Calculated properties

gaseous CrCp(CO)(NO)⁺, doublet, cation of: carbonyl(cyclopentadienyl)(nitrosyl)chromium by r2SCAN-D4//ωB97X-D3(BJ) (remark: the quartet is spin-contaminated, so the true gap may differ much; a ground state's spin is unsure) => quartet-state electronic energy with respect to the doublet state 0.14 eV
gaseous Co(acac)(C2H4)⁻, doublet, anion of: (acetylacetonato)(ethylene)cobalt by r2SCAN-D4//ωB97X-D3(BJ) => quartet-state electronic energy with respect to the doublet state 0.27 eV